Computed values

[PBEsol0] BeMg3SeTe2S in Cm, No. 8 (remark: doubtful: it includes the strain energy of another functional's geometry): energy of mixing ΔE_mix (reference states: BeMg3SeTe3 and BeMg3SeS3, both in space group Cm) = 89.10 meV atom⁻¹